Calculated properties

Formula & Functional & Result \\
\hline
P dopant occupying Si site 3 in the film of an a-Ti₀.₅₀(Si,Ge)0.50-on-Si₀.₅Ge₀.₅ contact (coordination 3 Ti + 1 Ge + 2 Si, sample 17) & PET-MAD (a learned potential, unrelaxed) & E_seg relative to the bulk -0.433 eV \\
sample 3 of the a-Ti₀.₃₃(Si,Ge)0.67/Si₀.₅Ge₀.₅ contact stack with Ga in place of Ge in the film (site 4, coordination shell of 3 Ti, 2 Ge and 2 Si) & a tunnelling model on HSE06 + spin-orbit coupling & log10 of the specific contact resistivity in Ω·cm² -8.82 \\
In(CH₃) + H₃Si–SnH₃ insertion reaction & MP2 (PySCF) & insertion barrier ΔE‡ 80.61 kJ/mol; ΔEr -63.63 kJ/mol; ΔEST of the inserting species 200.55 kJ/mol \\
Ge hop at Si(110)/SiO₂ (interface model D, path Si¹⁺-O-Si⁴⁺, across #11, Si-O-Si = 130°) & r2SCAN (VASP, relaxed, arrangements: 3, test path: True) & form. energy w.r.t. the atom in c-Si 3.43 eV; diffusion barrier 0.758 eV \\
phosphorus moving along the Si(I)–O–Si(II) linkage with a bond angle of 146° at a rough interface between (001) silicon and SiO₂ (across 19) & PET-MAD (a learned potential) & ΔE of the hop 0.607 eV; diffusion barrier 0.629 eV \\
As for Si in plane 4 (site 2, with 4 Si as neighbours) at a contact of amorphous Co0.50Si0.50 on Si, sample 2 & PET-MAD (a learned potential, unrelaxed) & E_seg relative to the bulk -0.0802 eV \\
substitutional B on Si site 1 (1 Ge and 3 Si neighbors) in layer 4 of the a-Ti₀.₅₀(Si,Ge)0.50/Si₀.₅Ge₀.₅ interface (sample 3) & r2SCAN (VASP, relaxed) & E_seg relative to the bulk -0.193 eV; electron injection barrier shift 0.603 eV; excess volume introduced by the dopant -16.5 Å^3 \\
oxygen adsorbed on a single atomic layer of aluminum over osmium on palladium (111) & PET-MAD (a learned potential) & adsorption energy ΔE_O at θ = 1/4 ML -5.41 eV; differential O adsorption energy from 1/4 to 1/2 ML -5.28 eV; differential O adsorption energy from 1/2 to 1 ML -6.18 eV; out-of-plane O vibration frequency at 1/4 monolayer 408 cm-1 \\